Calculated properties

r2SCAN predicts that LaAg₂GaSn (space group P4/nmm) has a plasma frequency of 4.69 eV, a rms Fermi velocity of 7.22 ×10⁵ m/s, a resistivity times mean free path of 16.7 ×10⁻¹⁶ Ω m², a lowest plasma frequency of 4.00 eV, a highest plasma frequency of 5.00 eV and a resistivity times mean free path along best axis of 14.4 ×10⁻¹⁶ Ω m². r2SCAN gives Ca₆Cu₂Ga (space group Immm) a plasma frequency of 2.31 eV, a rms Fermi velocity of 3.07 ×10⁵ m/s, a resistivity times mean free path of 32.5 ×10⁻¹⁶ Ω m², a lowest plasma frequency of 1.73 eV, a highest plasma frequency of 3.07 eV and a resistivity times mean free path along best axis of 21.0 ×10⁻¹⁶ Ω m². r2SCAN gives WPd6Zn (space group P4/mmm) a plasma frequency of 2.51 eV, a rms Fermi velocity of 3.15 ×10⁵ m/s, a resistivity times mean free path of 28.6 ×10⁻¹⁶ Ω m², a lowest plasma frequency of 1.86 eV, a highest plasma frequency of 2.78 eV and a resistivity times mean free path along best axis of 23.5 ×10⁻¹⁶ Ω m². r2SCAN predicts that Hf2CuGe4 (space group Cmcm) has a plasma frequency of 3.67 eV, a rms Fermi velocity of 5.88 ×10⁵ m/s, a resistivity times mean free path of 22.9 ×10⁻¹⁶ Ω m², a lowest plasma frequency of 2.37 eV, a highest plasma frequency of 4.29 eV and a resistivity times mean free path along best axis of 17.3 ×10⁻¹⁶ Ω m².